Q: What does TASK give for Hf<sub>2</sub>CrIn(110) [P4/mmm] (6.9 Å thick) (remark: doubtful)?
A: The electron work function is 4.08 eV.

Q: What does r²SCAN give for a (010)-oriented slab of Zr<sub>2</sub>PtGe (slab thickness of about 8 Å, indexed in the ordered cell, Pt atoms nearest the surface replaced with Ag)?
A: The electron work function is 3.74 eV.

Q: What does r2SCAN+SOC give for TaIrZn<sub>2</sub>(110) [F-43m] (10.9 Å thick)?
A: The electron work function is 4.69 eV.

Q: What does PBEsol give for Bi substituting for Te (next to 2 V and 1 Zr) in a sheet of ZrV2Te6 (1 in 18)?
A: The electron work function is 4.69 eV.

Task: estimate the HSEsol result for Mg<sub>2</sub>Ni<sub>3</sub>As(10-10) [P6<sub>3</sub>/mmc] (12.9 Å thick).
Answer: electron work function 3.99 eV

Task: estimate the vdW-DF-cx result for ScNiSn(110) [F-43m] (10.8 Å thick).
Answer: electron work function 3.97 eV

Q: What does PBEsol give for Mg<sub>2</sub>Zn<sub>3</sub>Ga<sub>4</sub>(110) [Fmmm] (8.8 Å thick) (remark: doubtful: the cells may differ in a second way, such as a distortion that only some of them made, so their differences needn't come from the stated change)?
A: The electron work function is 4.00 eV.

Task: estimate the r²SCAN result for a (101) film of CaCu4Zn2 (about 8 Å thick (on the ordered crystal's own axes), with Au for the outermost Cu).
Answer: electron work function 4.68 eV

Q: What does PBEsol give for Ti<sub>2</sub>W(010) [P2<sub>1</sub>/m] (8.9 Å thick)?
A: The electron work function is 4.43 eV.

Q: What does MS-B86bl give for Au<sub>2</sub>SnSb(11-20) [R3m] (4.1 Å thick)?
A: The electron work function is 4.46 eV.

Task: estimate the PBEsol result for the (010) surface of CaMgAuIn [Cmc21] (10.4 Å film).
Answer: electron work function 2.89 eV

Q: What does r²SCAN give for Sc<sub>4</sub>PdGa<sub>3</sub>(110) [P4/mmm] (7.0 Å thick)?
A: The electron work function is 3.92 eV.